Computed values

At the PBEsol ΔSCF on r2SCAN+rVV10 geometries level, a surface Hf atom (bonded to 6 O, and to Cl of the adsorbate; 2.0 Å below the adsorbate-free surface's top heavy atom; one of 3 alike) beside the adsorbed product of the step O-H* + WCl5 → O-WCl4* + HCl on hydroxylated monoclinic HfO2(-111), with 2.3 terminal OH and 2.3 bridging OH per nm² (coverage 0.76 per nm²) (remark: its lab check passed, but had no case like this; the product may have lower forms; less sure for a transition metal in a compound) shows a ΔE_B(Hf 4f7/2) relative to the substrate line of 0.11 eV.